Calculated properties

Within a mean-field microkinetic model on optB88-vdW//rev-vdW-DF2 (worse than guessing on published processes), thermal ALD of CuAl on Al/Cu-terminated η2-CuAl(001) (axes b < c < a) from Cu(dmap)2, then Al(CH3)3, then H2 (doses: 10 Pa for 2 s then 100 Pa for 10 s then 100 Pa for 10 s, with 5 s purges, dmap: 1-dimethylamino-2-propoxide) (remark: this model missed its lab check; growth from the precursor alone may be false; the precursor already loosens a ligand as it lands; the model has no sink for the precursor's carbon, so any that stays limits growth; saturation is unsure, as dense layers rebuild the surface; self-limited growth, off the film's composition, with solid C favoured) is found to have a net Al GPC at 100 °C of 0.00 atoms/nm² and a net Cu GPC at 100 °C of 0.80 atoms/nm². C_O + H near the interface of amorphous Al2O3 on amorphous In3GaZn2O8 (within non-crystalline Al2O3, 0.3 Å from interface no. 1) was studied in TASK (remark: one site in one model; one charge is only metastable; the glass itself may hold the carrier; includes a wider rearrangement of the stack; its depth differs with its charge; the same calculation in HSE06 missed its lab check), where its defect level (+3/-1) above E_V of a-In3GaZn2O8 equals 2.09 eV and its defect level (+1/0) above E_V of a-In3GaZn2O8 equals 2.31 eV. Within ωB97X-D3(BJ) (ωB97X-V for some structures), the gas-phase protolysis Ru(Me-amd)2(CO)2 + (CH3)3CNH2 → Ru((CH3)3CNH)(Me-amd)(CO)2 + HMe-amd (HMe-amd: N,N'-dimethylacetamidine, Me-amd: N,N'-dimethylacetamidinate) is found to have a ΔS of reaction at 1 bar and 298 K of 16.0 J/(mol K) and a ZPE contribution to the enthalpy of reaction of -1.5 kJ/mol. Si–N scission by 2 HF(aq) in the Si(CH3)2(NH2)-NHSiH3 cluster representing SiCN (associative route in 1 M pre-associated etchant with 3 extra explicit solvent waters) was studied in PBE0-D3(BJ)/SMD//B3LYP-D4 (remark: this method missed its lab check; the change with temperature is unreliable; ωB97M-V's Si-N barriers are far below those from measured etch rates), where its log10 of the per-bond transition state theory rate in s⁻¹ at 80 °C with 1 M preformed etchant complex equals 7.0. The reaction HCl(g) → Cl(surface) + 1/2 H2(g) on Pd(100) surface carrying 0.8 adsorbed chlorine atoms per nm², with no termination before adsorption (1.21 nm² slab cell) was studied in r2SCAN+rVV10 (remark: this method missed its lab check; its electronic state is in doubt; r2SCAN+rVV10's magnetism here may be an artefact), where its mean energy change of the reaction on going from zero to this coverage equals -1.45 eV. The band of the O-H stretch of OH bonded to Si (the lower in wavenumber of 2 such; one mode per cell) at the reacting site after the step Zn-O-H* + HfCl4 → Zn-O-HfCl3* + HCl (earlier: ZnMe2 binds at O-H and loses Me as CH4, then H2O replaces the grafted group's Me with OH, releasing CH4) on OH-terminated α-cristobalite SiO2(101) with 4.9 single Si-OH groups per nm² (1.6 nm² per periodic cell) was studied in r2SCAN+rVV10 (remark: not checked against measurements; the product may have lower forms), where its IR intensity per cell from the dynamic dipole normal to the surface equals 60 km/mol. the AcBbA BcCaB → AcBbA CaAbC slide of an α-In2Se3-type In2S3 bilayer, upper layer fourfold side down, lower fourfold side up (stacking listed bottom to top, anions in uppercase) was studied in rev-vdW-DF2 (remark: not checked against measurements; a layer's own planes slip at some shifts, so it may keep its form only by symmetry), where its τ_max for interlayer sliding equals 333 MPa. Pt impurity in columbium carbide in #225 (element-rich limits at μ_i = μ_i(pure element) or where a vacancy formation energy reaches zero, other compounds neglected) was studied in optB86b-vdW on r2SCAN geometries (remark: not checked against measurements; this route is in doubt), where its Nb-rich equilibrium activation enthalpy of interstitial diffusion, with its most stable site as the zero of energy equals 7.20 eV and its C-rich equilibrium activation enthalpy of interstitial diffusion, with its most stable site as the zero of energy equals 7.07 eV.